First-principles data

| formula | theory | remark | result |
|---|---|---|---|
| (20-21)[1-210] symmetric tilt grain boundary in hcp Re | RPBE | the same calculation in r2SCAN missed its lab check | GBE (grain boundary energy) 0.908 J m⁻² |
| asymmetric 43.2° grain boundary (5 -8 4)/(-10 -2 1) (Σ35) in bcc W | GGA-PBEsol | not checked against measurements | grain boundary energy (γgb) 2.52 J m⁻² |
| Σ9 (114)[1-10] symmetric tilt grain boundary in diamond-cubic Si | GGA-PBEsol | not checked against measurements; a lower structure may exist; may depend on the cell's size | GBE (grain boundary energy) 0.364 J m⁻² |
| (4-21) symmetric tilt boundary in a Σ21 [11-2] bicrystal of fcc Cu | RPBE | the same calculation in r2SCAN missed its lab check | GBE (grain boundary energy) 0.710 J m⁻² |
| asymmetric 51.7° grain boundary (6 -8 5)/(2 0 -1) (Σ25) in fcc Ir | GGA-PBEsol | not checked against measurements | grain boundary energy (γgb) 1.97 J m⁻² |
| Σ7 (321)[-111] symmetric tilt grain boundary in bcc Ta | RPBE | the same calculation in r2SCAN missed its lab check | GBE (grain boundary energy) 1.148 J m⁻² |
| Σ51 (551)[1-10] symmetric tilt grain boundary in rock-salt TiN | GGA-PBEsol | not checked against measurements | GBE (grain boundary energy) 2.190 J m⁻² |
| asymmetric 38.8° grain boundary (-8 -11 10)/(16 -5 -2) (Σ95) in CsCl-type NiAl | RPBE | not checked against measurements | grain boundary energy (γgb) 1.04 J m⁻² |
| Σ5 (210)[001] symmetric tilt grain boundary in CsCl-type IrAl | GGA-PBEsol | not checked against measurements | GBE (grain boundary energy) 1.431 J m⁻² |
| (11-24) twin boundary in WC-type WC | r²SCAN | not checked against measurements; a lower structure may exist | grain boundary energy (γgb) 3.775 J m⁻²; interface excess volume per area 0.11 angstrom |
| the Σ19 (331)[1-10] symmetric tilt grain boundary in rock-salt HfN | GGA-PBEsol | not checked against measurements | GBE (grain boundary energy) 2.214 J m⁻² |
| Σ3 (110) twist grain boundary in rock-salt TaC | RPBE | not checked against measurements | GBE (grain boundary energy) 2.543 J m⁻² |
| the Σ37 (750)[001] symmetric tilt grain boundary in fcc Rh | r²SCAN | this method missed its lab check | grain boundary energy (γgb) 1.502 J m⁻²; interface excess volume per area 0.30 angstrom |
| the (305)[010] symmetric tilt grain boundary in C11b MoSi2 | RPBE | not checked against measurements; a lower structure may exist | GBE (grain boundary energy) 1.847 J m⁻² |
| Σ59 (7-13)[11-2] symmetric tilt grain boundary in rock-salt TiC | GGA-PBEsol | not checked against measurements | GBE (grain boundary energy) 2.382 J m⁻² |
| asymmetric 52.2° grain boundary (3 -4 0)/(2 -11 10) (Σ75) in fcc Al | RPBE | not checked against measurements | grain boundary energy (γgb) 0.48 J m⁻² |
| the (21-31) twin boundary in hcp Hf | GGA-PBEsol | the same calculation in r2SCAN missed its lab check; may depend on the cell's size; the boundary is a wide layer | GBE (grain boundary energy) 0.836 J m⁻² |
| the (332)[1-10] symmetric tilt grain boundary in β-Sn | r²SCAN | this method missed its lab check; r2SCAN puts another bulk phase lower; sensitive to the k-points | GBE (grain boundary energy) 0.173 J m⁻²; grain-boundary free volume per unit area 0.29 angstrom |
| Σ35 (513)[11-2] symmetric tilt grain boundary in L12 Al3Sc | GGA-PBEsol | not checked against measurements | GBE (grain boundary energy) 1.006 J m⁻² |
| Σ3 (110)/(114)[1-10] asymmetric tilt grain boundary in fluorite NiSi2 | RPBE | not checked against measurements | GBE (grain boundary energy) 0.734 J m⁻² |
| the Σ29 (520)[001] symmetric tilt grain boundary in fluorite CoSi2 | RPBE | not checked against measurements; may include another fault beside the boundary; a lower structure may exist | GBE (grain boundary energy) 1.063 J m⁻² |
| Σ43 (335)[1-10] symmetric tilt grain boundary in fcc Ag | r²SCAN | this method missed its lab check; a lower structure may exist; may depend on the cell's size | grain boundary energy (γgb) 0.387 J m⁻²; interface excess volume per area 0.12 angstrom |
| the Σ43 (335)[1-10] symmetric tilt grain boundary in CsCl-type RuAl | GGA-PBEsol | not checked against measurements; may depend on the cell's size | GBE (grain boundary energy) 1.390 J m⁻² |
| Σ3 (111)[1-10] symmetric tilt grain boundary in rock-salt MgO | RPA | not checked against measurements; a coarse k-mesh | GBE (grain boundary energy) 0.710 J m⁻² |
| Σ7 (21-30) twin boundary in WC-type TaN | GGA-PBEsol | not checked against measurements; a lower structure may exist | GBE (grain boundary energy) 2.122 J m⁻² |
| the asymmetric 48.9° grain boundary (1 -4 0)/(-10 -2 7) (Σ51) in fluorite AuAl2 | r²SCAN | not checked against measurements | grain boundary energy (γgb) 1.1 J m⁻² |
| hcp Ru asymmetric GB, 80°, (-8 5 3 1)/(1 3 -4 -11) | r²SCAN | not checked against measurements | grain boundary energy (γgb) 1.76 J m⁻² |
| monoclinic HfO2 with a (013) twin boundary | GGA-PBEsol | not checked against measurements; a lower structure may exist; may depend on the cell's size | GBE (grain boundary energy) 1.305 J m⁻² |
| (10-13) TB in WC-type MoP | GGA-PBEsol | not checked against measurements | GBE (grain boundary energy) 1.474 J m⁻² |
| Σ9 (111)/(-1-15)[1-10] asymmetric tilt grain boundary in diamond-cubic C | HSE | not checked against measurements; the boundary was relaxed in a higher electronic state | GBE (grain boundary energy) 3.506 J m⁻² |
| Σ25(710)[001] symmetric tilt GB in bcc Mo | RPBE | the same calculation in r2SCAN missed its lab check | GBE (grain boundary energy) 1.595 J m⁻² |
| the asymmetric 69° grain boundary (-7 -1 -4)/(-1 -2 3) in θ-CuAl2 | r²SCAN | not checked against measurements; a lower structure may exist | grain boundary energy (γgb) 0.42 J m⁻² |